DFT results

bixbyite In2O3, O self-interstitial paired with an O self-interstitial, charge +1, spin 1/2, about C1 symmetry, nucleus: In with 5 O at 2.06 to 2.20 Å, 3.02 Å from the atom with the most spin | HSE06 | quadrupole coupling eQVzz/h of ¹¹⁵In 203 MHz | field-gradient asymmetry η 0.46 | net spin on the atom (in its Voronoi cell) 0.002 electrons | net s spin on the atom (in its PAW sphere) -0.001 electrons | net p spin on the atom (in its PAW sphere) -0.001 electrons | net d spin on the atom (in its PAW sphere) 0.003 electrons
chlorine incorporated in place of oxygen in an amorphous oxide of In, Ga and Zn in the atomic ratio 1:4:1, at an O site originally bonded to Ga at 1.82 Å, Zn at 1.96 Å, In at 2.08 Å, Fermi level at the conduction band minimum, against ½Cl2 and ½O2 | r²SCAN (remark: a learned potential made the glass; not checked against measurements; one site in one model) | formation energy (charge +1) 1.84 eV
pristine surface of amorphous InGaZnO4, F atom (bonded to Zn and Ga of the surface) of reacted CF2 (split into CF (on Ga and O) and F (on Ga and Zn)), coverage 0.86 per nm² | HSE06 ΔSCF on r2SCAN+rVV10 geometries (remark: not checked against measurements; one small patch, and a learned potential made the glass; other products may be lower) | core-level F 1s binding-energy shift (relative to F bonded to C in gaseous CF2) -5.31 eV
pristine W(110), reaction MoCl5 → MoCl4* + Cl* at a full inhibitor layer of tris(dimethylamino)(methyl)silane (bound by SiMe(NMe2)3 → SiC5H15N2* + C2H6N*; 1.3 per nm²), 1.48 nm² cell | rev-vdW-DF2//r2SCAN+rVV10 (remark: not checked against measurements; the inhibitors move aside, over an unknown barrier) | transition-state energy (relative to the separated reactants) -2.66 eV | activation barrier (from the adsorbed state) 0.22 eV | shift of the transition-state energy by the inhibitor (inhibited less uninhibited surface, each at its best site) 3.47 eV | reaction energy (from the separated reactants to the adsorbed products) -2.72 eV
bare Mo(110) surface, C atom (bonded to 3 H and C; one of 2 alike) of intact adsorbed Ru(EtCp)2, coverage 0.89 per nm² | r2SCAN ΔSCF on r2SCAN+rVV10 geometries (remark: not checked against measurements; partly dissociated, with a bond stretched by over 18%) | core-level C 1s binding-energy shift (relative to C bonded to 3 H and C in gaseous Ru(EtCp)2, after adding the adsorbate-free surface's work function) -0.96 eV | initial-state part of the C 1s shift (relative to C bonded to 3 H and C in gaseous Ru(EtCp)2, after adding the adsorbate-free surface's work function) 1.63 eV | final-state (screening) part of the C 1s shift (relative to C bonded to 3 H and C in gaseous Ru(EtCp)2, after adding the adsorbate-free surface's work function) -2.59 eV
non-crystalline In–Ga–Zn oxide with [In]:[Ga]:[Zn] = 1:2:1, O atom (bonded to 2 In and 1 Ga; 2.96 Å from the defect) at interstitial H (charge -1; as a hydroxyl; nearest metals In at 2.5 Å, In at 2.6 Å, In at 2.6 Å, Ga at 2.9 Å and In at 3.0 Å) | r²SCAN (remark: not checked against measurements; a learned potential made the glass; it may ionize in a larger cell; metals trap two of the electrons, and in HSE06 such forms are almost never as stable as charge +1; includes a lasting rearrangement of the glass; without the cell's charged background, about 0.2 eV higher per unit of positive charge; with the core hole its sign may differ) | initial-state O 1s binding-energy shift (relative to its element's mean in the defect-free film) -0.56 eV | initial-state O 1s binding-energy shift (relative to the same atom without the defect) -0.19 eV
m-phase ZrO2 (P21/c) with a germanium content of 6.25% of all cations, clamped to the polar phase's (001) plane at +2% biaxial strain, in its own lowest orientation, one quasi-random Zr30Ge2O64 cell | LDA (remark: not checked against measurements) | computed band gap (counting any defect levels) 3.46 eV
hydroxylated monoclinic HfO2(-111), with 2.3 terminal OH and 2.3 bridging OH per nm², surface O atom (bonded to H, and to C of the adsorbate; 2.1 Å above the adsorbate-free surface's top heavy atom) beside reacted CO2 (turned into CHO3 (with OH from the slab, on Hf)), coverage 0.76 per nm² | r2SCAN on r2SCAN+rVV10 geometries (remark: other products may be lower) | Bader charge of O (ground state) -1.17 e | Bader charge of O (with the core hole, counting its charge) -0.71 e
the Σ9 (221)[1-10] symmetric tilt grain boundary in bcc Ta | r²SCAN (remark: this method missed its lab check) | grain boundary energy 1.327 J/m² | excess volume per area 0.14 Å
slab model of the orthorhombic Pca21 ZrO2 (111) surface (free-standing, 5 cation layers), polar axis c, with 4 × (O replaced by 2 F) on each face per 46 Å² cell | r2SCAN on r2SCAN+rVV10 geometries (remark: not checked against measurements; includes the effect of the field from its faces' net charge) | excess energy per surface area (mean of both faces, relative to the crystal and free HF and H2O at 0 K) -1.031 J/m² | energy relative to the bulk monoclinic (P21/c) phase and free HF and H2O at 0 K -244.6 meV per cation | energy change from the bare film (per O replaced by 2 F, taking up HF and giving off H2O, negative if favorable) -1.699 eV
reaction tmm* + O* → CH2C(CH)CH2* + OH* on Ru(10-15), tmm: trimethylenemethane | optB88-vdW//rev-vdW-DF2 (remark: the same calculation in rev-vdW-DF2 missed its lab check) | activation barrier from the separately adsorbed reactants 1.76 eV
H2Se adsorbed on the Ir(111)(2×2)-O surface with O in fcc hollows at 1/4 ML, coverage 0.98 per nm², intact | rev-vdW-DF2 (remark: not checked against measurements) | adsorption energy (negative if bound) -1.38 eV
bare α-quartz SiO2(0001), closed by siloxane bridges, reaction Hf(NEtMe)4 → Hf(NEtMe)3* + NEtMe* (dissociative adsorption), 1.44 nm² cell | ωB97M-V//r2SCAN+rVV10 (remark: not checked against measurements) | adsorption energy before reaction (negative if bound) -0.88 eV | reaction energy (from the separated reactants to the product, at the best site found) 2.02 eV
β-Si3N4(0001) surface with 6.0 NH2 and 6.0 NH groups per nm², O atom (bonded to C and Hf; one of 4 alike) of intact adsorbed Hf(OEt)4, coverage 0.67 per nm² | PBEsol ΔSCF on r2SCAN+rVV10 geometries (remark: not checked against measurements) | core-level O 1s binding-energy shift (relative to O bonded to C and Hf in gaseous Hf(OEt)4) -1.40 eV
short-circuited thin-film capacitor of (001)-oriented P4mm PbTiO3 contacted by the SrO planes of two SrRuO3(001) electrodes, 17 cation planes thick, ending in TiO2, cubic perovskite SrRuO3 strained to fit the film, abrupt single-domain model, with Zr in place of all the outermost cations at its top interface, polarized toward the top interface | TASK on r2SCAN+rVV10 geometries (remark: the same calculation in HSE06 missed its lab check; sensitive to spin; a band edge is near the Fermi level in r2SCAN+rVV10, so carriers may spill into the film) | electron barrier (interface that the polarization points away from) 2.07 eV | electron barrier (interface that the polarization points toward) 0.39 eV | hole barrier (interface that the polarization points away from) 0.41 eV | hole barrier (interface that the polarization points toward) 2.09 eV
gas-phase reaction Al(CH3CH(CH3)O)(N(CH3)2)2 → Al(N(CH3)2)2(CH3CHO) + CH3 | a collision-limit estimate on r2SCAN-D4//PBE0-D3(BJ) with Lindemann falloff (remark: not checked against measurements) | log10 of an upper bound on the rate constant in s⁻¹ (300 °C, in 100 Pa of N2) -9.6